Formula  Space group  System  Theory  Remark  Result
hydrolytic cleavage by H₃O⁺(aq) of the Si–O bond in Si(OH)₃-OH  -  extra explicit waters: 2, etchant: 1 M, mechanism: associative  DLPNO-CCSD(T)/CBS//B3LYP-D4 plus ωB97M-V/SMD solvation  this method missed its lab check; probably too high, as the hydronium must stay beside the bond  overall free-energy barrier ΔG‡ (25 °C, largest climb from the reactants or any earlier minimum) 60.8 kJ/mol; lg(k/s⁻¹) per bond from Eyring theory at 25 °C and c(etchant) = 1 mol/L 2.1
hydroxylated (1̄11) face of monoclinic-phase ZrO₂ bearing 4.5 bridging OH groups per square nanometer  -  C atom (bonded to H, 2 C and Pt; one of 3 alike) of intact adsorbed Pt(MeCp)Me3, 0.75 nm⁻² coverage  r²SCAN ΔSCF on r²SCAN+rVV10 geometries  its lab check passed, but had no case like this  BE(C 1s) relative to E_vac of the surface prior to adsorption (single-line experimental calibration) 289.39 eV
decomposition of Al(C₂H₅)₃* to Al(C₂H₅)₂* + C₂H₅* on N(CH₃)₂-covered Al/Sc-terminated Al₃Sc(111) at 3.4 N(CH₃)₂/nm²  -  in-plane cell area 1.16 nm²  rev-vdW-DF2  the layer rearranges into a higher form than its reference, and a lower one may exist  Al-C bond length in the transition state (breaking bond) 2.45 angstrom; TS imaginary mode frequency with a frozen slab (absolute value) 148 cm-1; transition-state net Bader charge of the adsorbate -0.73 e; ΔZPE‡ (forward) 0.03 eV
wurtzite GaN  -  Li-Mg pair (Li_Ga–Mg_Ga), charge -1, C1 but nearly Cs symmetry, local vibrational mode: the 5th highest of 5, in a phonon gap  r2SCAN meta-GGA  its lab check passed, but had no case like this; a nearby empty level may soften the modes too much  change in harmonic vibrational wavenumber on substituting ⁶Li for ⁷Li in the defect 12.9 cm-1
rhombohedral LaAlO₃  -  vacancy-H pair (V_Al–Hᵢ), charge -2, C1 symmetry, atom: the defect's H, with 1 O and 4 La as neighbours  r2SCAN meta-GGA  the structure changed as it relaxed  H...O separation to the closest acceptor toward which the O-H bond is directed 2.14 angstrom; O···O distance to the nearest acceptor that the O–H bond points toward 2.8 angstrom; O–H···O bond angle for the closest acceptor that O–H points towards 123 degrees
metathesis reaction Zr(C₂H₅)Cl₃ + Zn(C₂H₅)₂ → Zr(C₂H₅)₂Cl₂ + Zn(C₂H₅)Cl in the gas phase  -  -  r²SCAN-D4//ωB97X-D3(BJ)  not checked against measurements  ΔH_rxn at 298 K 37.1 kJ/mol
HfO₂ in the tetragonal P42/nmc phase with 6.25% scandium and 3.12% molybdenum substitution on the cation sublattice  -  relaxed lattice parameters and positions (zero stress), one Hf₂₉Sc₂MoO₆₄ SQS, no configurational averaging  HSE06 hybrid DFT  the same calculation in r2SCAN+rVV10 missed its lab check; the tetragonal cell is distorted, and is tetragonal only on average  εr^S (static, mean) 41.4; lowest eigenvalue of the clamped static dielectric tensor 19.2; intermediate principal value of the clamped static dielectric tensor 50.4; highest principal component of the static clamped-strain permittivity 54.7
4H-SiC  -  Ga-S pair (Ga_Si–S_C), 4H polytype, charge 0, spin 1/2, on the hexagonal site of C and the hexagonal site of Si, about C1 symmetry, nucleus: Si with 4 C at 1.87 to 1.89 Å, 3.1 Å from the atom with the most spin  r²SCAN on HSE06 geometries  may not be the lowest state of this charge; the cell is far too small for this state; sensitive to the k-mesh  spin density integrated over the atom's Voronoi cell 0.016 electrons
amorphous In-Ga-Zn-O (In:Ga:Zn = 5:1:6)  -  O atom (of a hydroxyl; neighbours In at 2.06 Å (which has 6 O), In at 2.42 Å (5 O); H at 0.983 Å; 0.98 Å from the defect) at interstitial H (charge +1; as a hydroxyl; nearest metals Ga at 2.4 Å, In at 2.6 Å, Zn at 2.9 Å, In at 3.1 Å and In at 3.2 Å)  r²SCAN with a full core hole  such values missed their lab check; a learned potential made the glass  E_onset(with defect) − E_onset(without defect) for the same atom's O K-edge absorption 0.89 eV; O K-edge absorption centroid shift relative to the same atom without the defect 0.75 eV
hydroxylated anatase TiO₂(001) surface (4.7 terminal OH/nm²)  -  C atom (bonded to 2 C and N) of intact adsorbed aniline, 0.78 nm⁻² coverage  r²SCAN ΔSCF on r²SCAN+rVV10 geometries  the real surface's full reconstruction is left out  BE(C 1s) relative to E_vac of the surface prior to adsorption (single-line experimental calibration) 291.31 eV
In₂O₃(111) (bixbyite, Ia-3, fluorinated surface, 3.4 F/nm²)  -  reaction In(OCH3)2* + F* → In vacancy + InF(OCH3)2(g) at a top In atom (originally bonded to 3 O and 3 F), surface area of 1.78 nm² per cell  rev-vdW-DF2//r²SCAN+rVV10  not checked against measurements  energy to desorb the etch product 6.01 eV
amorphous In-Ga-Zn oxide (In:Ga:Zn = 3:2:1)  -  O atom (bonded to 3 In and 1 Ga; 3.52 Å from the defect) at an O vacancy (charge 0; the missing O was bonded to 3 In; nearest metals In at 1.9 Å, In at 1.9 Å, In at 2.5 Å, In at 3.0 Å and Ga at 3.4 Å)  LAK on r²SCAN geometries  such values missed their lab check; a learned potential made the glass  ¹⁷O quadrupole coupling constant (C_Q) -2.10 MHz
the reaction Hf(NH)F2* → HfNF2* + H* on Hf/N-terminated HfN(100)  -  -  harmonic transition-state theory on rev-vdW-DF2  this method missed its lab check on barriers; the barrier may be too low, as DFT didn't follow the whole path  base-10 logarithm of the forward reaction rate constant in s⁻¹ at 200 °C 2.0; base-10 logarithm of the forward reaction rate constant in s⁻¹ at 300 °C 3.7; base-10 logarithm of the forward reaction rate constant in s⁻¹ at 400 °C 5.0; log10 of the reverse rate coefficient in s⁻¹ per surface site at 300 °C, for unit coverages of the reacting species 5.1
ferroelectric orthorhombic HfO₂  -  Si-O pair (Si_Hf–Oᵢ), charge +1, spin 1/2, about C1 symmetry, nucleus: Si with 6 O at 1.72 to 1.89 Å, part of the defect, 1.81 Å from the atom with the most spin  PBEsol on HSE06 geometries  the electron may be partly the host's own  spin density integrated over the atom's Voronoi cell -0.004 electrons
decomposition of N₂H₄* into NH₂NH* and H* over Ir(211) with MeCp preadsorbed at 1.6 × 10¹⁴ cm⁻²  -  in-plane cell area 1.82 nm²  optB88-vdW//rev-vdW-DF2  the same calculation in rev-vdW-DF2 missed its lab check on clean surfaces' barriers; the clean surface's cell may differ in width  ΔETS relative to the clean surface (gas-phase reference for both) 0.32 eV
reaction CCC* → C2* + C* on Al-terminated D023-ZrAl3(110)  -  -  harmonic transition-state theory on r²SCAN+rVV10//rev-vdW-DF2  the same calculation in rev-vdW-DF2 missed its lab check on barriers; the surface itself rearranges  base-10 logarithm of the forward reaction rate constant in s⁻¹ at 200 °C -11.9; base-10 logarithm of the forward reaction rate constant in s⁻¹ at 300 °C -7.5; base-10 logarithm of the forward reaction rate constant in s⁻¹ at 400 °C -4.4; log10 of the reverse rate coefficient in s⁻¹ per surface site at 300 °C, for unit coverages of the reacting species 5.0
gallium zinc oxide (amorphous, 2 Ga per 1 Zn)  -  O atom (bonded to 3 Ga; 3.82 Å from the defect) at interstitial H (charge -1; as H on metal; nearest metals Ga at 1.6 Å, Zn at 1.8 Å, Ga at 3.0 Å, Ga at 3.1 Å and Ga at 3.2 Å)  r2SCAN meta-GGA  such values missed their lab check; a learned potential made the glass; usually not the lowest form at this charge; includes a lasting rearrangement of the glass  ¹⁷O quadrupole coupling constant (C_Q) 6.24 MHz; quadrupolar asymmetry 0.48
CaF2(111)  -  reaction Ca(CO)2* + 2 F* → Ca vacancy + CaF2(CO)2(g) at a top Ca atom (originally bonded to 7 F), 1.52 nm² cell  HSE06-D3(BJ)//r²SCAN+rVV10  not checked against measurements; a state may be metastable  energy to desorb the etch product 3.25 eV
thermal ALD of ZrSi2 on Si-terminated ZrSi2(021) (axes c < a < b) from Zr(CH3)2Cp2, then Si2H6  -  doses: 10 Pa for 2 s then 100 Pa for 10 s, with 5 s purges  a mean-field microkinetic model on RPBE//rev-vdW-DF2 (worse than guessing on published processes)  this model missed its lab check; the model has no sink for the precursor's carbon, so any that stays limits growth; no growth of ZrSi2; that may be false, as this functional puts deposition too far uphill  net Si growth per cycle at 400 °C 0.025 atoms/nm²; net Zr growth per cycle at 400 °C 0.00 atoms/nm²
gaseous NbF4(OtBu)⁺  -  doublet, in loosely held pieces, cation of: (tert-butoxo)tetrafluoroniobium  ωB97X-D3(BJ)  -  Nb Hirshfeld charge 1.05 e; minimum Hirshfeld charge on a single F atom -0.27 e; most positive F net atomic charge by Hirshfeld partitioning -0.22 e; Hirshfeld ρs(Nb) 0.86; Hirshfeld atomic spin population of each F 0.04
amorphous In-Ga-Zn-O (In:Ga:Zn = 4:1:1)  -  In atom (bonded to 6 O; 3.59 Å from the defect) at an O vacancy (charge 0; the missing O was bonded to 3 In and 1 Zn; nearest metals In at 1.9 Å, In at 2.2 Å, Zn at 2.5 Å, In at 2.6 Å and Ga at 3.2 Å)  r2SCAN meta-GGA  not checked against measurements; a learned potential made the glass; with the core hole its sign may differ  initial-state ΔBE(In 1s) vs. the In mean in the defect-free film 0.19 eV; initial-state In 1s core-level binding energy shift relative to the same atom in the defect-free structure -0.03 eV
Zn₂SnO₄ (P₄₁₂₂) doped with Ce on 3.12% of the Zn sites (7.7×10²⁰ cm⁻³)  -  periodic supercell, dopant charge state q = 0, site next to 4 O, undoped r2SCAN cell parameters, SOC not included  LAK on r²SCAN geometries  not checked against measurements; the relaxation didn't fully converge  band velocity at EF normalised to the undoped value after correction for band folding by the dopant array 0.98; spectral weight retained by the unfolded band at EF 96 %; Ce character of the band at the Fermi surface 1.3 %; projection of the pristine host band onto the atom the dopant replaces, at the Fermi surface 1.1 %
polar orthorhombic (Pca2_1) HfO₂, Al on 6.25% of cation sites, Gd on 6.25% of cation sites, compensating O vacancies on 3.12% of O sites  -  stress-free, one Hf₂₈Al₂Gd₂O₆₂ SQS, most favourable unconstrained ferroelectric reversal path identified in a cell of 32 f.u.  r²SCAN+rVV10  not checked against measurements; the polar phase is strongly distorted; the saddle is unconfirmed  energy barrier to polarisation reversal, ΔEb 28.7 meV per formula unit
H-containing Si vacancy near the interface of Si₂N₂O on (001) Si  -  z = 3.5 Å into Si, with z = 0 at interface 1  HSE06 hybrid DFT  one site in one model; this method missed its lab check  Fermi contact coupling of 29Si at the atom carrying the most spin, charge state -1 -132.5 MHz
zinc-blende SiGe  F4̄3m  vanadium in an interstitial position, an ordered alloy, charge +2, spin 3/2, about Td symmetry, nucleus: Si with 4 Ge at 2.40 Å, 6.07 Å from the atom with the most spin, mean of 12 alike  PBEsol on HSE06 geometries  -  spin density integrated over the atom's Voronoi cell 0.008 electrons
amorphous HfO2 on amorphous InGaZn4O7  -  O atom (bonded to 1 H at 0.99 Å and 3 Hf at 2.14 to 2.40 Å; bonded to the added H; 2.6 Å into the amorphous HfO2 from the interface) at interstitial H (charge +1; 1.8 Å into the amorphous HfO2 from the interface) in a stack  PBEsol ΔSCF on HSE06 geometries  atoms' shifts narrowly missed their lab check; one small model of the interface  ΔEB(O 1s) relative to the same atom in the defect-free system 1.93 eV; O 1s chemical shift due to initial-state effects, relative to the same atom in the defect-free system 1.28 eV; ΔEB^final(O 1s), screening term only, vs. the same atom without the defect 0.65 eV
amorphous In-Ga-Zn-O (In:Ga:Zn = 1:4:1)  -  Zn atom (bonded to 3 O; to 4 O without the defect; 1.80 Å from the defect) at an O vacancy (charge 0; the missing O was bonded to 1 In, 2 Ga and 1 Zn; nearest metals Ga at 1.5 Å, Zn at 1.8 Å, In at 2.3 Å, Ga at 2.8 Å and Zn at 3.1 Å)  LAK on r²SCAN geometries  such values missed their lab check; a learned potential made the glass  nuclear quadrupole coupling constant C_Q of ⁶⁷Zn -11.2 MHz
rhombohedral BaTiO₃  R3m  Zn in an interstitial position (Znᵢ)  DD-RSH-CAM  a lower state may be missing; this method missed its lab check on levels  spectral width of the emission at room temperature (h⁺ capture, initial q = +1) 0.76 eV
clean IrO₂(110) with adsorbed NH₂  -  adsorbed without dissociation, 0.83/nm²  r²SCAN+rVV10  the thin slab distorts  shortest interfacial N-Ir bond, adsorbate N to substrate Ir 1.90 angstrom; largest change in nitrogen-hydrogen bond length on adsorption -0.014 angstrom
BP (F-43m) with C on 6.25% of the P sites (2.7×10²¹ cm⁻³)  -  periodic array of neutral dopants, at the undoped r2SCAN lattice, no spin-orbit coupling  LAK on r²SCAN geometries  the same calculation in HSE06 missed its lab check  calculated change in Eg with doping (host-like valence edge to host-like conduction edge) 0.008 eV
cubic GaAs  -  diffusion of interstitial Ag, path: the lowest for long-range travel, charge +1  r2SCAN meta-GGA  a rival form or path lies close; this method missed its lab check  lowest eigenvalue of the saddle-point elastic dipole tensor relative to the orientation-averaged ground state (positive for lattice expansion) -1.1 eV; intermediate principal component of the activation elastic dipole, saddle point minus orientation-averaged ground state (positive if it expands the crystal) 3.1 eV; maximum eigenvalue of the elastic dipole difference P_saddle − ⟨Pgs⟩, with ⟨ ⟩ the average over orientations (positive = expansive) 3.1 eV
gas-phase ligand exchange Ni(acac)2 + AlI3 → Ni(acac)I + Al(acac)I2  -  acac: acetylacetonate  collision theory for hard spheres 5 Å across  not checked against measurements; no saddle was found, and the real rate may be far lower  base-10 logarithm of an upper limit to the limiting high-pressure rate constant k∞ in cm³ molecule⁻¹ s⁻¹ at 100 °C -9.8; base-10 logarithm of an upper limit to the limiting high-pressure rate constant k∞ in cm³ molecule⁻¹ s⁻¹ at 200 °C -9.7; base-10 logarithm of an upper limit to the limiting high-pressure rate constant k∞ in cm³ molecule⁻¹ s⁻¹ at 300 °C -9.7; base-10 logarithm of an upper limit to the limiting high-pressure rate constant k∞ in cm³ molecule⁻¹ s⁻¹ at 400 °C -9.6